[DD-PBE0 on HSE06 geometries] 4H-silicon carbide, Os replacing Si (OsSi), 4H polytype, charge -1, spin 1/2, on the hexagonal site of Si, about Cs symmetry, nucleus: C with 3 Si at 1.83 to 1.84 Å and 1 Os at 2.06 Å, 2.06 Å from the atom with the most spin: ¹³C isotropic hyperfine parameter a_iso = 5.34 MHz, anisotropic ¹³C HFC A_aniso (A∥ = A_iso + 2A_aniso) = 4.93 MHz, N↑ − N↓ in the atom's Voronoi cell = 0.060 electrons
[PBEsol on HSE06 geometries] cubic diamond (carbon), complex formed by a substitutional Al impurity and a substitutional N impurity (AlC–NC), charge +1, spin 1/2, about Cs symmetry, nucleus: C with 4 C at 1.50 to 1.56 Å, 1.5 Å from the atom with the most spin, mean of 2 alike (remark: probably depends on the cell's size): ¹³C isotropic hyperfine parameter a_iso = -3.36 MHz, anisotropic ¹³C HFC A_aniso (A∥ = A_iso + 2A_aniso) = 1.82 MHz, N↑ − N↓ in the atom's Voronoi cell = 0.010 electrons